Simulation summary

DFT (r2SCAN) run on nickel zirconium vanadium nitride (NiZrVN2) (I4mm) finished: density = 6.86 g/cm³, energy above competing phases = 180 meV/atom, cohesive energy = 6.06 eV/atom, states at Fermi level = 0.49 per eV per atom